WC-type VN [P-6m2], (11-20) surface, 8.2 Å film by PBE => surface energy 3.22 J/m2
MgZn2Te3 [Imm2], (100) surface, 6.5 Å film by r2SCAN => surface energy 0.35 J/m2
MgCu2TiO4 [C2/m], (010) surface, 6.1 Å film by PBE => surface energy 0.71 J/m2
Ge7C [P3m1, #156], (11-20) slab, 5.7 Å thick by r2SCAN (remark: doubtful: it includes the strain energy of another functional's geometry) => surface energy 0.67 J/m2
Li2Sn5 [P4/mbm, #127], (1 0 0) slab, 15.2 Å thick by PBEsol => surface energy 0.54 J/m2
TiAl2 [Cmmm], (100) surface, 3.9 Å film by r2SCAN => surface energy 1.87 J/m2
MgSb2 [P2_1/m, #11], (0 1 0) slab, 8.1 Å thick by PBE (remark: doubtful: it includes the strain energy of another functional's geometry) => surface energy 0.32 J/m2
rutile vanadium dioxide, (0 0 1) slab, 5.6 Å thick by MACE-MPA-0 (machine-learned potential) => surface energy 1.13 J/m2
GaAlNAs [R3m], (11-20) surface, 7.1 Å film by PBE => surface energy 0.07 J/m2
CuAuSn [I4/mmm, #139], (0 0 1) slab, 13.0 Å thick by PBE => surface energy 0.61 J/m2
MnP-type platinum silicide, (0 0 1) slab, 9.0 Å thick by PBE => surface energy 1.45 J/m2
wurtzite gallium phosphide [P6_3mc, #186], (10-10) slab, 9.9 Å thick by PBEsol (remark: doubtful: it includes the strain energy of another functional's geometry) => surface energy 0.78 J/m2 [lab value: GaP (zinc-blende, F-43m): surface energy = 1.9 J/m² ((110) face)]
YNbO4 [P2/c], (010) surface, 10.8 Å film by revPBE (remark: doubtful: it includes the strain energy of another functional's geometry) => surface energy 0.95 J/m2
ThOSe (thorium oxyselenide) [P4/nmm, #129], (1 0 0) slab, 6.0 Å thick by LDA (remark: doubtful: it includes the strain energy of another functional's geometry) => surface energy 1.40 J/m2
Y2Sc3N5 [C2/m, #12], (1 0 0) slab, 19.0 Å thick by LDA (remark: doubtful: it includes the strain energy of another functional's geometry) => surface energy 3.10 J/m2
WZ aluminum arsenide, (11-20) slab, 8.1 Å thick by PBE => surface energy 0.63 J/m2
SnSi2CGe2 [Imm2, #44], (0 1 0) slab, 7.7 Å thick by PBE (remark: doubtful: it includes the strain energy of another functional's geometry) => surface energy 0.84 J/m2
GaB2As3 [Imm2, #44], (1 0 0) slab, 7.2 Å thick by PBE+D3 (remark: doubtful: it includes the strain energy of another functional's geometry) => surface energy 1.05 J/m2
TaAs [P-6m2], (11-20) surface, 11.8 Å film by MS2 (remark: doubtful: it includes the strain energy of another functional's geometry) => surface energy 2.32 J/m2
Al2PAs [R3m, #160], (11-20) slab, 5.9 Å thick by PBE (remark: doubtful: it includes the strain energy of another functional's geometry) => surface energy 0.84 J/m2
CoAuSe4 [P2_1/c, #14], (0 1 0) slab, 6.0 Å thick by SevenNet-l3i5 (machine-learned potential) => surface energy 0.17 J/m2
MgCdTe2 [R3m, #160], (11-20) slab, 9.3 Å thick by PET-OMAD-S (machine-learned potential) => surface energy 0.29 J/m2
Na2HgO2 [I4/mmm], (110) surface, 4.9 Å film by vdW-DF-cx (remark: doubtful: it includes the strain energy of another functional's geometry) => surface energy 0.48 J/m2
GeSnSSe [R3m, #160], (11-20) slab, 8.0 Å thick by PBE (remark: doubtful: it includes the strain energy of another functional's geometry) => surface energy 0.12 J/m2